{"compound": "β-Ga2O3", "system": "H-Al pair (H_{i}–Al_{Ga}), charge +1, at a 6-fold site of Ga, Cs symmetry, local vibrational mode: the highest of 2, mainly a stretch of O-H", "method": "PBEsol at r2SCAN's lattice", "harmonic wavenumber [cm-1]": 3421}